Calculated properties

Q: What does r2SCAN+rVV10 give for MoO2Cl2 adsorbed on a full inhibitor layer of butylphosphonic acid (bound by BuPO3H2 → PC4H10O3* + ½ H2; 5.4 per nm²) on W(110) (clean surface) (1.48 nm² cell) (remark: not checked against measurements; the adsorbed precursor is ionized, so this holds only at about one per cell)?
A: The energy change on adsorption of the intact molecule (negative if bound) is -1.10 eV.

Task: estimate the ωB97M-V//r2SCAN+rVV10 result for HfCl4 adsorbed on α-cristobalite SiO2(101) surface with a single-silanol density of 4.9 nm⁻² (1.63 nm² cell) (remark: not checked against measurements).
Answer: energy change on adsorption of the intact molecule (negative if bound) -1.25 eV

Task: estimate the optB88-vdW//r2SCAN+rVV10 result for tricarbonyl(trimethylenemethane)ruthenium adsorbed on a full inhibitor layer of 3-hexyne (bound by hexyne → C6H9* + ½ H2; 3.2 per nm²), less one molecule per cell, on Ru(0001) (clean surface) (1.57 nm² cell) (remark: not checked against measurements).
Answer: energy change on adsorption of the intact molecule (negative if bound) -0.61 eV

Q: What does ωB97M-V//r2SCAN+rVV10 give for H2 adsorbed on a full inhibitor layer of bis(dimethylamino)dimethylsilane (bound by SiMe2(NMe2)2 + H* → SiC4H12N* + C2H7N; 2.0 per nm²) on β-Si3N4(0001) with 6.0 OH and 6.0 NH per nm² (1.50 nm² cell) (remark: r2SCAN+rVV10 missed its lab check on layers' densities and losses; the slab has a lower form)?
A: The energy change on adsorption of the intact molecule (negative if bound) is -0.04 eV.

Task: estimate the optB88-vdW//r2SCAN+rVV10 result for diethylzinc adsorbed on a full inhibitor layer of (dimethylamino)trimethylsilane (bound by SiMe3(NMe2) → SiC5H14N* + ½ H2; 2.0 per nm²) on Mo(110) (clean surface) (1.54 nm² cell) (remark: not checked against measurements; the adsorbed precursor has a lower state, perhaps behind a barrier; the inhibitors move aside, over an unknown barrier).
Answer: energy change on adsorption of the intact molecule (negative if bound) -1.01 eV

Q: What does rev-vdW-DF2//r2SCAN+rVV10 give for WCl5 adsorbed on a full inhibitor layer of acetic acid (bound by AcOH + OH* → C2H3O2* + H2O; 5.4 per nm²) on amorphous Al2O3 with 7.2 OH/nm² (1.11 nm² cell) (remark: not checked against measurements; one patch of a glass that a learned potential made; the reference layer relaxed to a lower form; the slab has a lower form)?
A: The energy change on adsorption of the intact molecule (negative if bound) is -1.10 eV.

Task: estimate the optB88-vdW//r2SCAN+rVV10 result for tetrakis(dimethylamido)hafnium adsorbed on a full inhibitor layer of trimethoxy(phenyl)silane (bound by SiPh(OMe)3 + H* → SiC8H11O2* + CH4O; 2.5 per nm²), less one molecule per cell, on amorphous HfO2 with 6.7 OH/nm² (1.19 nm² cell) (remark: not checked against measurements; one patch of a glass that a learned potential made; the reference layer relaxed to a lower form).
Answer: energy change on adsorption of the intact molecule (negative if bound) -1.25 eV

Q: What does optB88-vdW//r2SCAN+rVV10 give for bis(ethylcyclopentadienyl)ruthenium adsorbed on a full inhibitor layer of HCOOH (bound by HCOOH → CHO2* + ½ H2; 5.6 per nm²) on clean TiN(100) surface (1.78 nm² cell) (remark: not checked against measurements)?
A: The energy change on adsorption of the intact molecule (negative if bound) is -1.01 eV.